{"formula": "monoclinic ZrO₂(-111) hydroxylated to 4.5 bridged OH groups/nm²", "case": "surface O atom (bonded to 3 Zr, and to Ta of the adsorbate; 0.8 Å below the adsorbate-free surface's top heavy atom) beside the adsorbed product of the step O-H* + TaCl5 → O-TaCl4* + HCl, θ = 0.75 nm⁻²", "xc": "r2SCAN on r2SCAN+rVV10 geometries", "remark": "the product may have lower forms", "O Bader charge (ground state) [e]": -1.28, "final-state Bader charge of O, including the core-hole charge [e]": -0.81}
{"formula": "F-terminated amorphous SiO₂ (4.1 F nm⁻²)", "case": "surface O atom (bonded to Si, and to O of the adsorbate; 2.0 Å below the adsorbate-free surface's top heavy atom) beside adsorbed atomic O, θ = 0.69 nm⁻²", "xc": "r2SCAN on r2SCAN+rVV10 geometries", "remark": "one small patch, and a learned potential made the glass; the surface is metastable, as it has a lower form; a bond of the surface opens; less sure, as electrons probably drifted into a level that the hole pulls down", "final-state Bader charge of O, including the core-hole charge [e]": -0.45}
{"formula": "m-hafnium oxide", "case": "Ta(Hf)–Hᵢ pair, net charge 0 e", "xc": "r2SCAN", "O Bader charge averaged over 2 atoms of the type with the lower signed value among 2 types 3.0 Å from the defect center [e]": -1.31, "Bader charge of one O atom 3.0 Å from the defect center (higher value of the 2 types at that distance) [e]": -1.28, "Bader charge of one Hf atom 3.1 Å from the defect center [e]": 2.65, "Bader charge of one Hf atom 3.5 Å from the defect center [e]": 2.65, "Bader charge of one O atom 3.5 Å from the defect center [e]": -1.35, "Bader charge of one Hf atom 3.6 Å from the defect center [e]": 2.65}
{"formula": "α-alumina", "case": "Si(Al)–Zr(Al) pair, net charge -2 e", "xc": "r2SCAN", "mean QTAIM charge q(O) of 3 atoms 6.1 Å from the centre of the defect [e]": -1.65}